{"compound": "InPt2Zr2", "space_group": "No. 127", "method": "DFT (r2SCAN)", "Zr 4d partial density of states at the Fermi level per eV per Zr atom": 0.59, "Pt 5d partial density of states at the Fermi level per eV per Pt atom": 0.16, "In 5s partial density of states at the Fermi level per eV per In atom": 0.026, "In 5p partial density of states at the Fermi level per eV per In atom": 0.28}
{"compound": "vanadium dioxyfluoride (VO2F)", "space_group": "No. 9", "method": "DFT (r2SCAN)", "vanadium 3d occupation number per atom": 2.8, "centre of gravity of the occupied V 3d states with respect to the top of the valence band [eV]": -3.53, "oxygen 2p occupation number per atom": 4.6, "centre of gravity of the occupied O 2p states with respect to the top of the valence band [eV]": -2.38, "fluorine 2p occupation number per atom": 5.5, "centre of gravity of the occupied F 2p states with respect to the top of the valence band [eV]": -4.02}
{"compound": "NbTi5O12", "space_group": "No. 12", "method": "r2SCAN+U", "Ti 3d partial density of states at the Fermi level per eV per Ti atom": 0.83, "Nb 4d partial density of states at the Fermi level per eV per Nb atom": 0.76, "O 2p partial density of states at the Fermi level per eV per O atom": 0.024}
{"compound": "Rh3NiNa3O8", "space_group": "No. 166", "method": "DFT (r2SCAN)", "Curie point temperature [K]": 205, "mean-field ordering temperature [K]": 308, "Weiss temperature [K]": -61, "spin-wave bandwidth [meV]": 357}
{"compound": "C5H3CoN8NaO2", "space_group": "No. 15", "method": "r2SCAN+rVV10", "electron effective mass parallel to the layers [m_e]": 25, "DOS effective mass m_d* of the conduction band [m_e]": 11, "conduction-band effective DOS at room temperature [per cm³]": 9.3e+20, "splitting between the lowest CB and the next like-spin CB [eV]": 0.00, "m_h* [m_e]": 15, "m_h* (∥ layers) [m_e]": 9.8}
{"compound": "C32H36N2O4S2", "space_group": "No. 2", "method": "r2SCAN+rVV10", "splitting of the top two valence bands [eV]": 0.86}
{"compound": "CrAl2F9", "space_group": "No. 164", "method": "r2SCAN+U", "elastic stiffness constant C11 [GPa]": 223, "elastic stiffness constant C12 [GPa]": 69.2, "elastic stiffness constant C13 [GPa]": 102, "elastic stiffness constant C33 [GPa]": 194, "elastic stiffness constant C44 [GPa]": 111, "elastic stiffness constant C14 [GPa]": -45.7}
{"compound": "PuNi2O6", "space_group": "No. 58", "method": "r2SCAN+U", "net magnetization [μB/atom]": 0.44}
{"compound": "Ba2GdRuO6", "space_group": "Fm-3m", "system": "155Gd Mössbauer spectrum", "method": "DFT (r2SCAN)", "δ(Gd) relative to the SmPd3 source [mm/s]": 0.46, "Mössbauer quadrupole coupling of gadolinium [mm/s]": -0.08, "electric field gradient V_zz at Gd [×10²¹ V/m²]": -0.187, "EFG asymmetry (Gd)": 0.00}
{"compound": "IrPtZn2", "space_group": "P4/mmm", "method": "DFT (r2SCAN)", "Drude plasma energy ħΩ_p [eV]": 5.93, "v_F,rms [×10⁵ m/s]": 8.09, "ρλ [×10⁻¹⁶ Ω m²]": 12.9, "plasma frequency along the direction where it is lowest [eV]": 5.52, "Drude plasma energy (maximum over directions) [eV]": 6.12, "resistivity–mean free path product along the best axis [×10⁻¹⁶ Ω m²]": 12.3}
{"compound": "BaCa2As2O8", "space_group": "No. 148", "method": "r2SCAN shifted to the HSE06 gap", "photon energy at which the direct absorption coefficient reaches 1 μm⁻¹ [eV]": 6.13, "theoretical energy difference ΔE (absorption onset minus band gap) [eV]": 0.14, "photon energy at which the direct absorption coefficient reaches 10 μm⁻¹ [eV]": 6.81, "absorption coefficient at 589 nm from direct transitions [per μm]": 0.00, "theoretical maximum power conversion efficiency of a 0.5 μm thick solar cell from direct absorption [%]": 0.0}
{"compound": "InBF4", "space_group": "Pnma", "method": "GW (G0W0@r2SCAN)", "theoretical minimum direct energy gap [eV]": 7.81, "spectral weight of the quasiparticle peak at the VBM": 0.84, "quasi-particle pole strength at the conduction band bottom": 0.86, "bandgap calculated with spin–orbit coupling (SOC) [eV]": 7.77, "theoretical lowest direct energy gap with spin–orbit effects [eV]": 7.79}